First-principles data

When the etch step (*O)3SiF + CF2(g) → (*O)2SiF-CF2-*O (CF2 inserting into the Si-O back bond) on amorphous SiO2 surface bearing 4.1 OH per square nanometer (at a site with one Si that starts bonded to F at 1.58, O at 1.60, O at 1.61 and O at 1.63 Å, whose 1.60 Å bond breaks, 1.45 nm² cell) is calculated with r2SCAN+rVV10 (remark: one patch of a glass that a learned potential made; one site of one small amorphous model; the reference surface relaxed to a lower form; the surface is metastable, as it has a lower form), the change in the cell's outward dipole (with the products adsorbed, from the surface before the step) is 0.17 e Å.

We ran HISS on an N vacancy decorated with 2 H atoms in the interfacial region of Al2O3 on GaN(0001) (0.9 Å into the GaN from interface 2, the N face, (000-1), of GaN against Al2O3) (remark: one site in one model; a metastable level in HSE06; the same calculation in HSE06 missed its lab check) and found that its transition level above valence band of GaN (+3/+2) is 2.95 eV, its transition level above valence band of GaN (+2/+1) is 2.59 eV, its transition level above valence band of GaN (+1/0) is 4.03 eV and its transition level above valence band of GaN (0/-1) is 3.61 eV.

We ran r2SCAN+rVV10 on C6H5NH2 on clean Au(111) (coverage 0.86 per nm², intact) (remark: the real surface's reconstruction is left out) and found that its net Bader charge on the adsorbate is 0.18 e and its work function change on adsorption is -0.94 eV.

We ran ωB97X-D3(BJ) on the transition state of the gas-phase oxygen transfer Rh(CH2CHCH2)(CO)2 + N2O → RhO(CH2CHCH2)(CO)2 + N2 (singlet path) and found that its N-O distance (breaking bond) is 1.66 Å, its N-O Mayer bond order (breaking bond) is 0.51, its Rh-O distance (forming bond) is 2.19 Å and its Rh-O Mayer bond order (forming bond) is 0.55.

We ran RPBE on r2SCAN geometries on interstitial chromium diffusion in tetragonal MoSi2 in I4/mmm (remark: not checked against measurements; may not be converged with the cell's size) and found that its solution energy at the highest saddle (against bulk Cr) is 6.60 eV.

We ran HSE06 ΔSCF on r2SCAN+rVV10 geometries on a surface Hf atom (bonded to H and 6 O; 1.1 Å below the adsorbate-free surface's top heavy atom) beside reacted trisilylamine (split into H8NSi3 (on Hf and O) and H (on Hf)) on clean (001) face of HfO2 in the monoclinic phase (coverage 0.95 per nm²) (remark: its lab check passed, but had no case like this; the surface is metastable, as it has a lower form; other products may be lower; less sure for a transition metal in a compound) and found that its core-level Hf 4f7/2 binding-energy shift (relative to the substrate's own line) is -0.01 eV.

We ran ωB97M-V/SMD//B3LYP-D4 on cleavage of the Si–C bond in Si(OH)3-CH3, a molecular model of low-k organosilicate glass, by the F⁻ ion in water (4 further explicit waters, etchant at 1 mol/L, associative path) (remark: this method missed its lab check; the change with temperature is unreliable) and found that its Gibbs energy barrier at 80 °C (largest rise from the reactants or any minimum reached first) is 170.5 kJ/mol and its log10 of the Eyring rate per bond in s⁻¹ (80 °C, 1 mol/L of etchant) is -12.3.

When a pair of Cl atoms, each substituting for Mo, in cubic Mo in Im-3m (108-site supercell, 2.78 Å apart, on lattice sites 2.73 Å apart, sharing no host neighbours) is calculated with RPBE on rescaled r2SCAN geometries (remark: the same calculation in r2SCAN missed its lab check on indium's pairs in Cu and Ag), the binding energy (positive if they attract) is 0.866 eV.

We ran CCSD(T)//ωB97X-D3(BJ) on the gas-phase dissociation SnMe3(NSi2H6) → SnMe2(NSi2H6) + CH3 (remark: not checked against measurements) and found that its bond dissociation energy at 0 K is 2.98 eV.

When manganese incorporated on the carbon sublattice in Al1 C1 Ta2 in P6₃/mmc, no. 194 is calculated with r2SCAN, the Bader charge of Mn is -0.59 e, the magnetic moment of Mn is 0 μB, the relaxation volume is 9.8 Å³, the shortest Mn-Ta distance is 2.22 Å and the shortest Mn-C distance is 2.26 Å.

We ran LAK on r2SCAN geometries on an O atom (bonded to 3 In and 1 Zn; 3.01 Å from the defect) at an O vacancy with one H 3.4 Å away (charge -1; as H on metal; the missing O was bonded to 1 In, 1 Ga and 2 Zn; the metals nearest to the vacant site are In at 1.4 Å, In at 2.1 Å, In at 2.1 Å, Zn at 3.0 Å and Ga at 3.4 Å) in amorphous 4:2:3 indium-gallium-zinc oxide (remark: such values missed their lab check; a learned potential made the glass; metals trap two of the electrons, and in HSE06 such forms are almost never as stable as charge +1) and found that its quadrupole coupling C_Q of ¹⁷O is 1.84 MHz.

When the aqueous cleavage of the Si-C bond of Si(OH)3-CH2SiH3 (a cluster model of SiC or SiCO) by HF (6 further explicit waters, etchant at 1 mol/L, dissociative path) is calculated with ωB97M-V/SMD//B3LYP-D4 (remark: this method missed its lab check), the Gibbs energy barrier at 25 °C (largest rise from the reactants or any minimum reached first) is 159.6 kJ/mol, the log10 of the Eyring rate per bond in s⁻¹ (25 °C, 1 mol/L of etchant) is -15.2 and the log10 of the second-order Eyring rate constant per bond in L mol⁻¹ s⁻¹ (25 °C, dilute limit) is -15.2.

We ran HSE06 on r2SCAN geometries on a Zn atom (bonded to 4 O; 3.25 Å from the defect) at an O vacancy holding one H (charge +1; as H on metal; the missing O was bonded to 3 In and 1 Zn; nearest metals In at 2.2 Å, In at 2.5 Å, Zn at 2.5 Å, In at 2.5 Å and In at 3.0 Å) in amorphous In-Ga-Zn oxide (In:Ga:Zn = 1:3:6) (remark: such values missed their lab check; a learned potential made the glass) and found that its quadrupole coupling C_Q of ⁶⁷Zn is 21.0 MHz.

When the reaction Ir(EtCp)(chd)* + O* → Ir(cyclo[CH2CHCHCHCHCH])(EtCp)* + OH* on Ir(111) (chd: 1,3-cyclohexadiene) is calculated with harmonic transition-state theory on optB88-vdW//rev-vdW-DF2 (remark: the same calculation in rev-vdW-DF2 missed its lab check on barriers; an adsorbate's ring lies on the surface, and has nearly left its metal), the log10 of the backward rate constant in s⁻¹ (300 °C, per site at unit coverages) is -15.4.

When the removal of one surface atom as Ge(g) on Ge(100)-(2×1), with one H on each dimer atom, after adsorbing 3.1 O per nm² (1.28 nm² cell) is calculated with r2SCAN+rVV10 (remark: not checked against measurements; a rebuilt layer, which a real surface needn't reach; an upper bound), the removal energy (at the easiest site found, with any ligands taken from the surface) is 4.68 eV.

When SiFI2(ads) → SiFI(ads) + I(ads) on clean Si-terminated ZrSi2(021), axes c < a < b is calculated with r2SCAN+rVV10//rev-vdW-DF2 (remark: the same calculation in rev-vdW-DF2 missed its lab check), the activation barrier from the adsorbed reactant is 0.41 eV.